Simulation summary

interstitial H in amorphous InGaZnO4 (cooling rate of 270 × 10¹² K/s), mean over sites / HSE06 (relaxed in HSE06) (remark: a learned potential made the glass; not checked against measurements; only 14 of 32 sites gave a value; in r2SCAN it would probably ionise first at some sites; a larger cell would probably lower r2SCAN's barrier at some sites) / lowest single-hop barrier (charge -1, from H on metal to a hydroxyl) 1.10 eV
H at an interstitial site in amorphous Ga-Zn oxide (Ga:Zn = 5:1 at. ratio), mean over sites / DD-PBE0 (remark: a learned potential made the glass; not checked against measurements) / lowest single-hop barrier (charge +1, the proton moves to another O) 0.73 eV / lowest single-hop barrier (charge -1, H moves among the metals) 0.81 eV / lowest single-hop barrier (charge -1, from H on metal to a hydroxyl) 1.37 eV